cubic PbS(111) covered by rhombohedral Al2O3(0001) by r2SCAN+rVV10 -> work of separation 0.929 J/m², shortest distance across 2.28 Å, interface dipole 0.0124 eV
film of hexagonal CuScO2(10-10) on hexagonal ScAl3C3(0001) by r2SCAN+rVV10 with HSE06 band edges -> valence offset (film less substrate) -3.07 eV, conduction offset (film less substrate) -0.145 eV
cubic Cu(111) covered by cubic Pd13Te3(111) by r2SCAN+rVV10 -> work of separation 2.89 J/m², shortest distance across 2.42 Å, contact potential -0.276 eV
ZnO(10−10) (wurtzite type)/Ni(001) interface by r2SCAN+rVV10 (remark: this method failed a lab check: a work of adhesion's change between two substrates) -> work of separation 2.19 J/m², work of adhesion (at most twice the metal's surface energy) 2.19 J/m², contact angle 104 degrees